{"compound": "otherwise H-terminated Si(110)", "system": "band of the symmetric Si-Cl stretch of Cl bonded to Si (mixed with the Si-Si stretch of SiH bonded to two Cl and Si; one mode per cell) at the reacting site after the step SiH2Cl2(g) → SiHCl2* + H* (at two bonded surface atoms (bare Si and bare Si)), cell area 1.3 nm²", "method": "r2SCAN+rVV10", "remark": "the product may have lower forms", "mean length of the stretching bonds [Å]": 2.057, "Cartesian force constant between the bond's two atoms (along the bond) [eV/Å²]": 14.3, "share of the named motion in the band [%]": 63}
{"compound": "a-SiO2 terminated by OH at an areal density of 4.1 nm⁻²", "system": "band of the Si-O stretch of OH bonded to Si (mixed with the motion of the slab's own bonds; the higher in wavenumber of 2 such; one mode per cell) at the reacting site before the step O-H* + SiMe3Cl → O-SiMe2Cl* + CH4, cell area 1.5 nm²", "method": "rev-vdW-DF2", "remark": "one small patch, and a learned potential made the glass", "mean length of the stretching bonds [Å]": 1.634}